DFT results

Calculations on tetragonal Li2BaF4 (space group P4/nbm) with r²SCAN yield a total magnetic moment per atom of 0.00 μ_B/atom.
Calculations on BaAl2O(BO3)2 (space group R32) with AFQMC on cohesion (against r2SCAN) yield an AFQMC correction to the cohesive energy of -0.07 eV per atom.
With DD-r2SCANH with spin-orbit coupling, we obtain for trigonal CsLuMo2O8 (space group P-3m1) an excess of the smallest direct bandgap over the fundamental bandgap at the DD-r2SCANH level of 0.00 eV.
Calculations on double perovskite Cs2NaBiI6 with HSE06 yield a calculated Eg (direct) of 3.29 eV.
Calculations on Cd2GeSe4 (space group I-42m) with r2SCAN+rVV10 yield a calculated VBM–CBM gap of 1.80 eV.
With r²SCAN, we obtain for rhombohedral Ba2LaBiO6 (space group R-3) a density ρ of 6.99 g/cm^3, an energy relative to the most stable decomposition products of -65 meV per atom and a cohesive energy of 5.31 eV per atom.
With GGA-PBE, we obtain for hexagonal ErPdIn (space group P-62m) (remark: 4f moments left out) a total magnetic moment per atom of 0.00 μ_B/atom.
With r²SCAN, we obtain for orthorhombic ScMgIn (space group Cmmm) a total magnetic moment per atom of 0.00 μ_B/atom.